Simulation summary

According to r²SCAN, Rh2PdSb (I4/mmm) has an ε_2^inter(0.5 eV) of 42, an ε_2^inter(0.75 eV) of 35, an ε_2^inter(1 eV) of 34, an ε_2^inter(1.25 eV) of 36, an ε_2^inter(1.5 eV) of 32 and an ε_2^inter(2 eV) of 20.
According to r²SCAN, BaRh2Ga2 (I4/mmm, No. 139) has a L* value of 76, a CIE a* of 5, a color parameter b* of -1 and a C* of 5.
At the r²SCAN+rVV10 level, K3RuCl6 (P21/c) shows a mean atomic volume of 27 A^3/atom.
According to r²SCAN+rVV10, K2PbUSe4 (P2/m, No. 10) has an energy separation to the next valence band of the same spin of 0.30 eV.
According to r²SCAN, Hf6FeGe2 (P-62m, No. 189) has a density of states at the Fermi level of 0.79 per eV per atom.
According to r²SCAN+rVV10, Rb3Pu3SbSe8 (R-3m, No. 166) has a mean atomic volume of 33 A^3/atom.
According to r²SCAN, Rb2SrCdF6 (Fm-3m, No. 225) has an energy offset between the first and second valence bands of 0.00 eV.
According to r²SCAN + SOC, wollastonite-2M (CaSiO3) has a spin splitting of the valence band of 0.00 meV, a valence-band spin-splitting strength α_v of 0.00 eV Å, a conduction-electron spin splitting of 0.00 meV and a conduction band spin splitting parameter α_c of 0.00 eV Å.
At the r²SCAN+rVV10 level, KLiInAs2 (C2/m, No. 12) shows a mean atomic volume of 25 A^3/atom.
At the r²SCAN level, ScHf4Fe5 (P4/mmm, No. 123) shows an ε_2^inter(0.5 eV) of 4.6, an ε_2^inter(0.75 eV) of 6.4, an ε_2^inter(1 eV) of 14, an ε_2^inter(1.25 eV) of 19, an ε_2^inter(1.5 eV) of 24 and an ε_2^inter(2 eV) of 23.
At the r²SCAN level, Y6Pd2Si (P-62m, No. 189) shows a density of states at the Fermi level of 0.51 per eV per atom.
At the r²SCAN level, CoRhAs (F-43m, No. 216) shows a minimum Co–As interatomic distance of 2.41 angstrom and a minimum Rh–As interatomic distance of 2.41 angstrom.
According to HSE, Na4CrO4 (P-1, No. 2) has a size of the largest magnetic moment inside any chromium atomic sphere of 1.53 Bohr magnetons.
According to r²SCAN, fluorcaphite (SrCa4(PO4)3F) has a B/G of 1.89, a P-wave velocity V_P of 6.80 km/s, a v_t of 3.79 km/s, a v_m of 4.22 km/s, a Θ_D of 538 K and a minimum phonon thermal conductivity of 1.5 W/m-K.
According to r²SCAN+rVV10, PbNdInCl6 (P-31c, No. 163) has an average electron effective mass of 3.60 m_e.
According to r²SCAN+U, Cu2FeScO4 (P-3m1, No. 164) has a θ_CW of -84 K.